Simulation summary

hydroxylated ZrO2 (monoclinic) (001), 7.5 bridging OH/nm^2, reaction O-H* + O-Hf(C5H5)(NMe2)2* → (O)2Hf(C5H5)(NMe2)* + HNMe2 (later ligand exchange; following O-H* + HfCp(NMe2)3 → O-Hf(C5H5)(NMe2)2* + HNMe2; the grafted Hf is bonded to two O and one OH of the surface), in-plane supercell area 1.07 nm² by r2SCAN+rVV10 → Bader charge of the reacting O atom at the transition state -1.29 e, Bader charge of the reacting H atom at the transition state 0.57 e, Bader charge of the reacting Hf atom at the transition state 2.54 e, Bader charge of the reacting N atom at the transition state -1.19 e
amorphous HfO2 surface bearing 6.7 OH groups per nm², reaction O-H* + HfCp(NMe2)3 → O-Hf(C5H5)(NMe2)2* + HNMe2 (HfCp(NMe2)3 = (cyclopentadienyl)tris(dimethylamido)hafnium) at a full inhibitor layer of 3-hexyne (bound by hexyne + H* → C6H11*; 2.5 per nm²), in-plane cell area 1.19 nm² by r2SCAN+rVV10 (remark: a surface atom is drawn up, over an unknown barrier; an unconfirmed saddle; one patch of a glass that a learned potential made) → Bader charge of the reacting O atom at the transition state -1.29 e, Bader charge of the reacting H atom at the transition state 0.57 e, Bader charge of the reacting Hf atom at the transition state 2.40 e, Bader charge of the reacting N atom at the transition state -1.24 e
TiN(111) with θ(O) = 1 at the next N sites and θ(H) = 1/3 on top of the O, reaction Mo(cht)(CO)3 → Mo(cht)(CO)2* + CO (Mo(cht)(CO)3 = tricarbonyl(cycloheptatriene)molybdenum), in-plane cell area 0.93 nm² by r2SCAN+rVV10 → Bader charge of the reacting O atom at the transition state -1.31 e, Bader charge of the reacting Mo atom at the transition state 1.41 e, Bader charge of the reacting C atom at the transition state 1.05 e
amorphous SiO2 surface bearing 4.1 OH groups per nm², reaction O-H* + Ru(tmm)(CO)3 → O-Ru(CO)3(tmm·H)* (Ru(tmm)(CO)3 = tricarbonyl(trimethylenemethane)ruthenium) at a full inhibitor layer of butanoic acid (bound by nPrCOOH + OH* → C4H7O2* + H2O; 3.4 per nm²), in-plane cell area 1.45 nm² by r2SCAN+rVV10 (remark: an unconfirmed saddle; one patch of a glass that a learned potential made; the slab has a lower form) → Bader charge of the reacting O atom at the transition state -1.53 e, Bader charge of the reacting H atom at the transition state 0.27 e, Bader charge of the reacting Ru atom at the transition state 0.95 e, Bader charge of the reacting C atom at the transition state -0.20 e
β-Si3N4(0001) surface with OH and NH densities of 6.0 and 6.0 nm⁻², respectively, reaction O-H* + RuCp2 → O-Ru(C5H5)* + CpH (RuCp2 = bis(cyclopentadienyl)ruthenium), in-plane cell area 1.50 nm² by r2SCAN+rVV10 (remark: the slab has a lower form) → Bader charge of the reacting O atom at the transition state -1.58 e, Bader charge of the reacting H atom at the transition state 0.14 e, Bader charge of the reacting Ru atom at the transition state 0.80 e
bare Ru(0001) surface, reaction [C5H6O2]H* + Hf(MeCp)2Me(OMe) → [C5H6O2]Hf(MeCp)2(OMe)* + CH4 (Hf(MeCp)2Me(OMe) = methoxo(methyl)bis(methylcyclopentadienyl)hafnium) at a full inhibitor layer of acetylacetone (enol) (bound by Hacac → C5H7O2* + ½ H2; 2.5 per nm²), less one molecule per cell,, in-plane cell area 1.57 nm² by r2SCAN+rVV10 → Bader charge of the reacting O atom at the transition state -1.22 e, Bader charge of the reacting H atom at the transition state 0.47 e, Bader charge of the reacting Hf atom at the transition state 2.30 e, Bader charge of the reacting C atom at the transition state -0.49 e
clean (0001) face of α-phase Al2O3, etch step SF4(g) → F (on 1 Al) + SF3 (near the surface, with no covalent bond to it), where the SF3 is held as a cation (SF4 breaking its S-F bond), A_cell = 1.37 nm² by r2SCAN+rVV10 (remark: charges from the smooth valence density) → Bader charge of the reacting O atom at the transition state -1.50 e, Bader charge of the reacting Al atom at the transition state 2.49 e, Bader charge of the reacting S atom at the transition state 2.51 e, Bader charge of the reacting F atom at the transition state -0.79 e
wz-CoO(0001) with 5.7 bridging OH nm⁻², as a model of the native oxide on cobalt, reaction Ru(tmm)(CO)3 → Ru(tmm)(CO)2* + CO (Ru(tmm)(CO)3 = tricarbonyl(trimethylenemethane)ruthenium) at a full inhibitor layer of acetic acid (bound by AcOH + OH* → C2H3O2* + H2O; 5.7 per nm²), less one molecule per cell,, in-plane cell area 1.40 nm² by r2SCAN+rVV10 → Bader charge of the reacting O atom at the transition state -1.25 e, Bader charge of the reacting Ru atom at the transition state 0.86 e, Bader charge of the reacting C atom at the transition state 1.14 e